Calculated properties

HISS predicts that a near-interface Si dangling bond backbonded to 2 Si + 1 O, SiO₂ on Si(001), model 3 (0.7 Å into the Si from interface 2, total charge 0, reaction: Si-H + H′2 → Si-H′ + HH′) (remark: one path at one site in one model; the products have a lower arrangement; the same calculation in HSE06 missed its lab check) has an energy of the reaction end point, taking the isolated charge-neutral passivated site plus H₂(g) as zero of 0.85 eV.